First-principles data

formula  symmetry  system  theory  remark  result
CoWTa2  Fm-3m, #225  -  DFT-HSE06  -  DOS near EF (about ±0.2 eV) 0.442 states/eV per atom; spin polarisation of the electronic states near the Fermi level 47.46 %; G_VRH 108.8 GPa; VRH-averaged elastic modulus E 280.8 GPa; elastic stiffness constant C11 365.1 GPa; elastic stiffness constant C12 151.7 GPa
Na2Cs4AsP  P-6m2, #187  -  DFT-PBEsol  -  elastic stiffness constant C13 9.06 GPa; elastic stiffness constant C33 8.12 GPa; elastic stiffness constant C44 10.42 GPa; Hill-averaged Poisson ratio 0.243; longitudinal wave speed cL in a polycrystal 2.296 km s⁻¹; polycrystalline transverse sound velocity 1.338 km s⁻¹
Ca2RhN2  I4/mmm  -  r2SCAN+rVV10  -  atomic volume 15.7 A^3/atom
MgP2O6  P-31m, #162  -  DFT-PBEsol  -  hole eff. mass (directional harmonic avg.) 2.737 m_0; G_VRH 115.5 GPa; VRH-averaged elastic modulus E 285.0 GPa; elastic stiffness constant C11 495.4 GPa; elastic stiffness constant C12 151.2 GPa
SrCuAl3  Fmm2  -  DFT-HSE06  -  atomic volume 20.5 A^3/atom
CdTlNaS2  C2/m, #12  -  DFT-PBEsol  -  hole eff. mass (directional harmonic avg.) 0.455 m_0; G_VRH 13.23 GPa; VRH-averaged elastic modulus E 34.39 GPa; Hill-averaged Poisson ratio 0.300; longitudinal wave speed cL in a polycrystal 2.943 km s⁻¹
Pt2TaS3Te2Se  Cm, #8  -  HISS  -  theoretical band gap 0.00 eV
ZnMg4Se5  R3m, #160  -  DFT-HSE06  -  elastic stiffness constant C13 32.73 GPa; elastic stiffness constant C33 89.04 GPa; elastic stiffness constant C44 15.96 GPa; Hill-averaged Poisson ratio 0.335; longitudinal wave speed cL in a polycrystal 4.603 km s⁻¹; polycrystalline transverse sound velocity 2.295 km s⁻¹
Nb5TaN6  P-62m, #189  -  rev-vdW-DF2  -  formation energy per atom -1.40 eV per atom
CuInMg  P4/nmm, #129  -  rVV10  doubtful: it includes the strain energy of another functional's geometry  formation energy per atom -0.03 eV per atom
C15 Cr2Nb  -  uniaxially strained by -2.4% along [110]  WC  -  DOS near EF (about ±0.2 eV) 1.145 states/eV per atom
Al3In3Sb2As4  P3m1, #156  at 1 GPa  DFT-HSE06  -  relative volume change -1.605 %
Cs4H4TeSSe2  Cm, #8  -  DFT-PBEsol  -  me* 0.41 m_0
Heusler AlPd2Hf  -  -  LAK  -  formation energy per atom -0.73 eV per atom
NiRuSc2  Fm-3m, #225  -  DFT-HSE06  -  atomic volume 15.9 A^3/atom
NiY2Ge  Amm2, #38  -  DFT-HSE06  -  atomic volume 21.7 A^3/atom